r²SCAN gives a neutral silicon vacancy defect ($\mathrm{Vac_{Si}}$) (next to 2 Si and 2 Sn) in orthorhombic SnSi$_2$Ge$_3$ [Pmm2] (24-atom cell) a mean outward NN displacement Δr around the defect of -0.231 Å and a greatest distance moved by any host atom of 0.412 Å.